{"formula": "non-crystalline InGaZnO₄", "case": "Zn atom (neighbours O at 1.95, 2.02, 2.04 and 2.24 Å; H at 1.82 Å; nearest metal In at 2.93 Å; 1.82 Å from the defect) at an O vacancy holding two H (charge 0; as two H on metals; the missing O was bonded to 2 In, 1 Ga and 1 Zn; nearest metals In at 2.1 Å, Zn at 2.2 Å, Ga at 2.3 Å, In at 2.6 Å and Zn at 3.0 Å)", "xc": "LAK ΔSCF on r2SCAN geometries", "remark": "not checked against measurements; a learned potential made the glass", "Zn 2p core-level binding energy shift relative to the Zn average in the defect-free film [eV]": -0.43}